First-principles data

We ran DFT-r2SCAN on Cu2ZnSiTe2S2 in No. 5 and found that its phonon free energy at 50 K is 34 meV per atom, its phonon free energy at 100 K is 30 meV per atom, its phonon free energy at 200 K is 10 meV per atom, its phonon free energy at 298 K is -20 meV per atom, its phonon free energy at 600 K is -154 meV per atom and its phonon free energy at 1000 K is -391 meV per atom. We ran DFT-r2SCAN on DyWO4Cl in C2/m and found that its phonon free energy at 50 K is 61 meV per atom, its phonon free energy at 100 K is 58 meV per atom, its phonon free energy at 200 K is 44 meV per atom, its phonon free energy at 298 K is 21 meV per atom, its phonon free energy at 600 K is -85 meV per atom and its phonon free energy at 1000 K is -282 meV per atom. When SrGaIrO5 in No. 15 is calculated with DFT-r2SCAN, the phonon free energy at 50 K is 66 meV per atom, the phonon free energy at 100 K is 64 meV per atom, the phonon free energy at 200 K is 55 meV per atom, the phonon free energy at 298 K is 37 meV per atom, the phonon free energy at 600 K is -51 meV per atom and the phonon free energy at 1000 K is -224 meV per atom. We ran DFT-r2SCAN on D03 LaMg3 and found that its phonon free energy at 50 K is 29 meV per atom, its phonon free energy at 100 K is 25 meV per atom, its phonon free energy at 200 K is 6 meV per atom, its phonon free energy at 298 K is -25 meV per atom, its phonon free energy at 600 K is -162 meV per atom and its phonon free energy at 1000 K is -404 meV per atom. When NdAlGe2O7 in No. 14 is calculated with DFT-r2SCAN, the phonon free energy at 50 K is 77 meV per atom, the phonon free energy at 100 K is 76 meV per atom, the phonon free energy at 200 K is 68 meV per atom, the phonon free energy at 298 K is 53 meV per atom, the phonon free energy at 600 K is -25 meV per atom and the phonon free energy at 1000 K is -183 meV per atom. We ran DFT-r2SCAN on YHf2F11 in No. 72 and found that its phonon free energy at 50 K is 51 meV per atom, its phonon free energy at 100 K is 49 meV per atom, its phonon free energy at 200 K is 37 meV per atom, its phonon free energy at 298 K is 15 meV per atom, its phonon free energy at 600 K is -89 meV per atom and its phonon free energy at 1000 K is -284 meV per atom. When trigonal Te in P3121 is calculated with r²SCAN+rVV10, the phonon free energy at 50 K is 14 meV per atom, the phonon free energy at 100 K is 5 meV per atom, the phonon free energy at 200 K is -28 meV per atom, the phonon free energy at 298 K is -73 meV per atom, the phonon free energy at 600 K is -257 meV per atom and the phonon free energy at 1000 K is -561 meV per atom. We ran DFT-r2SCAN on Sr4Sb6O19 in I23 and found that its phonon free energy at 50 K is 68 meV per atom, its phonon free energy at 100 K is 67 meV per atom, its phonon free energy at 200 K is 57 meV per atom, its phonon free energy at 298 K is 41 meV per atom, its phonon free energy at 600 K is -46 meV per atom and its phonon free energy at 1000 K is -216 meV per atom. We ran DFT-r2SCAN on ScIn3S6 in No. 146 and found that its phonon free energy at 50 K is 36 meV per atom, its phonon free energy at 100 K is 32 meV per atom, its phonon free energy at 200 K is 15 meV per atom, its phonon free energy at 298 K is -12 meV per atom, its phonon free energy at 600 K is -139 meV per atom and its phonon free energy at 1000 K is -365 meV per atom. When ordered GeSe0.5S0.5 in No. 11 is calculated with r²SCAN+rVV10, the phonon free energy at 50 K is 28 meV per atom, the phonon free energy at 100 K is 24 meV per atom, the phonon free energy at 200 K is 2 meV per atom, the phonon free energy at 298 K is -31 meV per atom, the phonon free energy at 600 K is -173 meV per atom and the phonon free energy at 1000 K is -422 meV per atom. We ran DFT-r2SCAN on Li10Zn4O9 in P42/nmc and found that its phonon free energy at 50 K is 73 meV per atom, its phonon free energy at 100 K is 72 meV per atom, its phonon free energy at 200 K is 66 meV per atom, its phonon free energy at 298 K is 53 meV per atom, its phonon free energy at 600 K is -21 meV per atom and its phonon free energy at 1000 K is -174 meV per atom. When zincblende HgSe in No. 216 is calculated with r²SCAN+rVV10, the phonon free energy at 50 K is 15 meV per atom, the phonon free energy at 100 K is 4 meV per atom, the phonon free energy at 200 K is -33 meV per atom, the phonon free energy at 298 K is -82 meV per atom, the phonon free energy at 600 K is -274 meV per atom and the phonon free energy at 1000 K is -590 meV per atom.